DFT results

nitrogen at a Σ7 (321)[-111] symmetrical tilt grain boundary in body-centered cubic tungsten (interstitial solute, N/A = 5.32 nm⁻²) was studied in PBEsol with spin–orbit coupling + Landauer transport (remark: the same calculation in r2SCAN missed its lab check on pure metals' clean boundaries; may not be converged), where its solute-induced increase in specific grain boundary resistance equals 0.48 fΩ m², its RA equals 1.76 fΩ m², its R̄ equals 57.8 % and its Landauer conductance divided by cross-sectional area equals 0.3274 ×10¹⁵ S/m².